Simulation summary

Hg2O (space group P3121); r2SCAN+rVV10; V/N 18.7 Å³ per atom
monoclinic lutetium actinium tungsten oxide (LuAcWO6) (space group P21/m, No. 11); the learned potential PET-MAD, at its own relaxed structure and not DFT's; relaxed volume (MLIP only) 14.92 Å³ per atom; MLIP formation energy of the MLIP-relaxed structure -3.249 eV per atom; energy above the convex hull after relaxation with a machine-learned potential alone 30 meV atom⁻¹
triclinic NaAu(IO3)4 (space group P1, No. 1); DFT (PBE); crystal density 4.95 g/cc; energy above the convex hull of competing phases 6 meV atom⁻¹; cohesive energy 3.00 eV per atom
NbOI2 (space group C2); r2SCAN+rVV10; shear modulus μ 20 GPa; modulus of elasticity in tension 50 GPa